Simulation summary

Y3Sc3RhSi2 in P-62m
functional: WC
DOS within ~0.2 eV of EF: 1.142 states/eV per atom

TaGe in P213
functional: LAK
DOS within ~0.2 eV of EF: 0.276 states/eV per atom

HfAuNiCu in Pmmm, orthorhombic
functional: LDA (VWN)
DOS within ~0.2 eV of EF: 1.043 states/eV per atom
average band velocity magnitude at EF: 2.726 10⁵ m/s

D022 VNi3, uniaxial strain ε = +0.8% along [001]
functional: r2SCAN-L
DOS within ~0.2 eV of EF: 0.684 states/eV per atom
average band velocity magnitude at EF: 2.689 10⁵ m/s
energy relative to the unstrained structure: 0.647 meV per atom
σ (uniaxial, tension positive): 1.639 GPa

Re5Ga in Cmmm, orthorhombic
functional: MS-PBEl
DOS within ~0.2 eV of EF: 0.952 states/eV per atom

MoTaC2 in P3m1
functional: DFT (r2SCAN)
DOS within ~0.2 eV of EF: 0.422 states/eV per atom

Ti2InC MAX phase, uniaxial strain ε = -1.5% along [0001]
functional: hybrid DFT (HSE06)
DOS within ~0.2 eV of EF: 0.221 states/eV per atom
energy relative to the unstrained structure: 2.873 meV per atom
σ (uniaxial, tension positive): -4.066 GPa

Hf2WGa3 in R-3m, rhombohedral, fixed Hf2WAl3 cell
functional: hybrid DFT (HSE06)
DOS within ~0.2 eV of EF: 0.412 states/eV per atom

NbSi3C3Sn in Pm
functional: DFT (LDA)
DOS within ~0.2 eV of EF: 0.348 states/eV per atom

Zr3Ru2NiGa3 in P-62m, hexagonal
functional: DFT (r2SCAN)
DOS within ~0.2 eV of EF: 0.595 states/eV per atom

TiMoReS6 in Cm, at 1.5 GPa
functional: HSE06+D3(BJ)
DOS within ~0.2 eV of EF: 0.119 states/eV per atom

Rh2CoAl4 in R-3m
functional: rev-vdW-DF2
DOS within ~0.2 eV of EF: 0.574 states/eV per atom

TiWPtAl3 in Amm2, orthorhombic, uniaxial strain ε = -1% along [010]
functional: DFT-PBEsol
DOS within ~0.2 eV of EF: 0.324 states/eV per atom
energy relative to the unstrained structure: 0.568 meV per atom
σ (uniaxial, tension positive): -1.376 GPa

CuSc2O in R3m, -3% biaxial strain in the (0001) plane
functional: hybrid DFT (HSE06)
DOS within ~0.2 eV of EF: 0.521 states/eV per atom
average band velocity magnitude at EF: 2.965 10⁵ m/s
energy relative to the unstrained structure: 19.71 meV per atom
average in-plane stress (tensile positive): -7.492 GPa

PdNi2Ga in P4/mmm
functional: AM05
DOS within ~0.2 eV of EF: 0.959 states/eV per atom
average band velocity magnitude at EF: 2.508 10⁵ m/s
spin polarisation in the vicinity of the Fermi level: -38.17 %
maximum spin magnetic moment on a single atom: 0.322 μB

Ba2Ag3Ga in Pmm2, orthorhombic
functional: DFT-PBEsol
DOS within ~0.2 eV of EF: 0.615 states/eV per atom
isotropic shear modulus μ (Hill approximation): 14.17 GPa
E_VRH: 37.84 GPa
Hill-averaged Poisson ratio: 0.335
speed of sound (longitudinal, polycrystalline): 2.932 km s⁻¹
polycrystalline shear wave velocity: 1.461 km s⁻¹

Mg4PdSn in I422, tetragonal, fixed Mg4PdAl cell
functional: rMS-RPBEl
DOS within ~0.2 eV of EF: 0.402 states/eV per atom

TaNbMo6 in P4/mmm, tetragonal, +2% equibiaxial strain in (100)
functional: hybrid DFT (HSE06)
DOS within ~0.2 eV of EF: 0.389 states/eV per atom
energy relative to the unstrained structure: 14.22 meV per atom
average in-plane stress (tensile positive): 7.162 GPa

CuO in P42/mmc, +3% biaxial strain in the (100) plane
functional: DFT (r2SCAN)
DOS within ~0.2 eV of EF: 0.568 states/eV per atom
average band velocity magnitude at EF: 2.862 10⁵ m/s
energy relative to the unstrained structure: 19.08 meV per atom
average in-plane stress (tensile positive): 9.180 GPa

1T-TaSe2 in P-3m1, +2% uniaxial strain along [1-100], other dimensions held
functional: r2SCAN+rVV10
DOS within ~0.2 eV of EF: 0.549 states/eV per atom
average band velocity magnitude at EF: 5.014 10⁵ m/s
energy relative to the unstrained structure: 3.955 meV per atom
σ (uniaxial, tension positive): 2.656 GPa

YPd6Al in P4/mmm, tetragonal
functional: AM05
DOS within ~0.2 eV of EF: 0.719 states/eV per atom

Lu3SeS2 in P-3m1
functional: hybrid DFT (HSE06)
DOS within ~0.2 eV of EF: 0.395 states/eV per atom

ScPd2Ga in P4/mmm, tetragonal
functional: hybrid DFT (HSE06)
DOS within ~0.2 eV of EF: 0.376 states/eV per atom
average band velocity magnitude at EF: 6.665 10⁵ m/s

RhIn2 in Fm-3m
functional: BEEF-vdW
DOS within ~0.2 eV of EF: 0.552 states/eV per atom
average band velocity magnitude at EF: 8.024 10⁵ m/s
isotropic shear modulus μ (Hill approximation): 26.00 GPa
E_VRH: 70.62 GPa
stiffness matrix element C11: 117.8 GPa
stiffness matrix element C12: 65.61 GPa